When the C(As) defect in ordered In0.25Al0.75As [P-43m, No. 215] (ordered phase of the alloy) is calculated with DD-RSH-CAM + a hydrogenic model with r²SCAN's band mass (remark: this method missed its lab check), the transition level above valence band (0/-1) is 0.09 eV and the transition level below conduction band (0/-1) is 2.17 eV. When the Cr(Zn) defect in wurtzite zinc oxide [P6_3mc, No. 186] (spin state with total moment 2 μB for defect charge +2 and 3 μB for defect charge +1) is calculated with r²SCAN (remark: this method missed its lab check), the transition level above valence band (+2/+1) is 0.92 eV and the transition level below conduction band (+2/+1) is 0.34 eV. When the Ar(i) defect in zinc orthostannate [P4_122, No. 91] is calculated with DD-RSH-CAM (remark: the carriers may be the host's own; a lower state may be missing; the guest may have taken a host atom's site; the host's gap may be too wide; this method missed its lab check), the transition level above valence band (+2/0) is 2.77 eV and the transition level below conduction band (+2/0) is 2.01 eV. We ran r²SCAN on the Ge(Si)-Na(i) associate in α-quartz silica (net magnetization 1 μB (q = 0), 0 μB (q = -1), metastable geometry for q = -1) (remark: one charge is never the lowest (negative U); this method missed its lab check) and found that its transition level above valence band (0/-1) is 4.55 eV and its transition level below conduction band (0/-1) is 2.06 eV. When Ta on Hf's site next to interstitial H in HfZrO4 [Pc] (net spin 1 μB at charge -1 and 0 μB at charge -2, in a metastable form at charge -1) is calculated with HISS (remark: this method missed its lab check), the transition level above valence band (-1/-2) is 5.51 eV and the transition level below conduction band (-1/-2) is 0.98 eV. When an extra Ir atom in amorphous ZnSnO3 (mean over cells' lowest sites) is calculated with DD-PBE0 on r²SCAN geometries (remark: not checked against measurements; a learned potential made the glass; charge or spin leaves the guest in some cells; an electronic state is unsure; a charge between them is left out, as it didn't stay on the guest), the transition level above valence band (+3/-1) is 2.70 eV. When a vanadium-on-Al substitution in zinc-blende aluminum phosphide [F-43m, No. 216] is calculated with r²SCAN with HSE06 band edges (remark: less sure for a partly filled d or f shell; a charge may not be stable; this method missed its lab check), the transition level above valence band (0/-1) is 2.21 eV and the transition level below conduction band (0/-1) is 0.07 eV. When W-site Si paired with a neighbouring S vacancy in free-standing ML 2H-WS2 is calculated with HSE06 (remark: such values missed their lab check), the transition level above valence band (+1/0) is 0.22 eV, the transition level below conduction band (+1/0) is 2.14 eV, the transition level relative to the vacuum level (+1/0) is -5.89 eV, the transition level above valence band (0/-1) is 1.59 eV, the transition level below conduction band (0/-1) is 0.77 eV and the transition level relative to the vacuum level (0/-1) is -4.52 eV. When the Pb(Mg) defect in magnesium aluminate spinel [Fd-3m, No. 227] is calculated with HSE06 (remark: spin-orbit coupling matters here, and is left out; the host's gap may be too narrow), the transition level above valence band (+2/+1) is 2.60 eV, the transition level below conduction band (+2/+1) is 4.58 eV, the transition level above valence band (+1/0) is 3.32 eV and the transition level below conduction band (+1/0) is 3.86 eV. We ran HSE06 on the S(O)-H(i) associate in baddeleyite-type hafnium oxide (3-coordinate O site, mean O–Hf bond length 2.08 Å, spin-only moments 0 μB (charge +1) and 1 μB (charge 0)) (remark: one charge is never the lowest (negative U)) and found that its transition level above valence band (+1/0) is 5.37 eV and its transition level below conduction band (+1/0) is 0.35 eV. We ran HSE06 on the N(O)-H(i) associate in cubic scandium oxide (lowest-energy configuration for each charge state) (remark: the pair may not be bound; not checked against measurements) and found that its transition level above valence band (+3/0) is 1.37 eV, its pressure coefficient of the transition level's height above the valence band (+3/0) is -14 meV/GPa and its pressure coefficient of the transition level's depth below the conduction band (+3/0) is 22 meV/GPa. When the F(O) defect in sinoite (disilicon dinitride oxide) (spin state with total moment 0 μB for defect charge +1 and 1 μB for defect charge 0) is calculated with HSE06 (remark: one charge is never the lowest (negative U)), the transition level above valence band (+1/0) is 4.50 eV and the transition level below conduction band (+1/0) is 2.10 eV. When the Si(N)-Ti(Si) associate in beta-silicon nitride (lowest-energy configuration for each charge state) is calculated with HSE06 (remark: not checked against measurements), the transition level above valence band (+1/0) is 2.55 eV, the pressure coefficient of the transition level's height above the valence band (+1/0) is -81 meV/GPa and the pressure coefficient of the transition level's depth below the conduction band (+1/0) is 95 meV/GPa. When a vacancy of In beside an adatom of H in free-standing monolayer InSe is calculated with r²SCAN+rVV10+SOC (remark: such values missed their lab check), the transition level above valence band (0/-1) is 2.09 eV, the transition level below conduction band (0/-1) is -0.04 eV, the transition level relative to the vacuum level (0/-1) is -4.15 eV, the transition level above valence band (-1/-2) is 2.36 eV, the transition level below conduction band (-1/-2) is -0.31 eV and the transition level relative to the vacuum level (-1/-2) is -3.88 eV. When Sb on Te's site in Mg3CdTe4 [P-43m] (an ordered alloy) is calculated with DD-RSH-CAM (remark: spin-orbit coupling matters here, and is left out; this method missed its lab check), the transition level above valence band (+1/0) is 0.85 eV, the transition level below conduction band (+1/0) is 2.50 eV, the transition level above valence band (0/-1) is 1.22 eV and the transition level below conduction band (0/-1) is 2.13 eV. We ran DD-r²SCAN on F on O's site in ZrSiO4 [I41/amd] (net spin 1 μB at charge 0 and 0 μB at charge -1, in a metastable form at charge 0) (remark: one charge is never the lowest (negative U)) and found that its transition level above valence band (0/-1) is 5.53 eV and its transition level below conduction band (0/-1) is 2.15 eV. We ran DD-RSH-CAM on the F(Sb) defect in ordered Ga0.5Al0.5Sb [P-4m2, No. 115] (ordered phase of the alloy) (remark: spin-orbit coupling matters here, and is left out; a charge may not be stable) and found that its transition level above valence band (+2/0) is 0.24 eV and its transition level below conduction band (+2/0) is 0.92 eV. When the Tc(Zr) defect in m-zirconia (spin state with total moment 3 μB for defect charge 0 and 2 μB for defect charge -1) is calculated with HISS (remark: this method missed its lab check), the transition level above valence band (0/-1) is 4.35 eV and the transition level below conduction band (0/-1) is 1.79 eV. We ran DD-RSH-CAM on the Pd(i) defect in ordered Mg0.5Zn0.5Se [P-4m2, No. 115] (ordered phase of the alloy) (remark: a lower state may be missing; less sure for a partly filled d or f shell; this method missed its lab check) and found that its transition level above valence band (+2/+1) is 0.40 eV, its transition level below conduction band (+2/+1) is 3.35 eV, its transition level above valence band (+1/0) is 1.40 eV and its transition level below conduction band (+1/0) is 2.35 eV. When the Li(i) defect in ordered AlSb0.125As0.875 [F-43m, No. 216] (ordered phase of the alloy) is calculated with HSE06 + a hydrogenic model with r²SCAN's band mass (remark: a lower state may be missing; this method missed its lab check), the transition level above valence band (+1/0) is 1.63 eV and the transition level below conduction band (+1/0) is 0.03 eV. We ran HSE06 on the I(S) defect in 1T-hafnium disulfide [P-3m1, No. 164] (remark: a less sure level; may be too deep; this method missed its lab check) and found that its transition level above valence band (+1/0) is 1.72 eV and its transition level below conduction band (+1/0) is 0.14 eV. We ran HISS on a vacancy of Ga next to interstitial H in beta-Ga2O3 [C2/m] (on the Ga site with 4 O neighbours at a mean 1.84 Å, net spin 1 μB at charge -1 and 0 μB at charge -2, in a metastable form at charge -1) (remark: this method missed its lab check) and found that its transition level above valence band (-1/-2) is 2.16 eV and its transition level below conduction band (-1/-2) is 3.23 eV. When Na on Ge's site in zinc-blende GeSi [F-43m] is calculated with G0W0 from r²SCAN + r²SCAN relaxation energies (remark: not converged with the cell's size; a charge may not be stable; not checked against measurements), the transition level above valence band (0/-1) is 0.69 eV. When Ir on Cd's site in wurtzite CdS [P63mc] is calculated with r²SCAN+rVV10 with HSE06 band edges (remark: spin-orbit coupling matters here, and is left out; less sure for a partly filled d or f shell), the transition level above valence band (+2/+1) is 0.51 eV, the transition level below conduction band (+2/+1) is 1.72 eV, the transition level above valence band (+1/0) is 1.07 eV and the transition level below conduction band (+1/0) is 1.15 eV.